- bare C54-TiSi2(001) versus amorphous SiO2 with 4.1 OH per nm², initial uptake of dicarbonyl(methylcyclopentadienyl)(nitrosyl)molybdenum with no inhibitor, precursor at 10 Pa: transition-state theory on optB88-vdW//r2SCAN+rVV10 (no better than guessing on published processes) (remark: r2SCAN+rVV10 missed its lab check on sticking probabilities; first steps on ideal surfaces, not a film's selectivity; one patch of a glass that a learned potential made; the slab has a lower form; this approach missed its lab check on selectivity; uptake on TiSi2(001) may be too high) log10 of the uptake rate on TiSi2(001) over that on SiO2 at 250 °C 9.9, log10 of the uptake rate on TiSi2(001) over that on SiO2 at 350 °C 9.1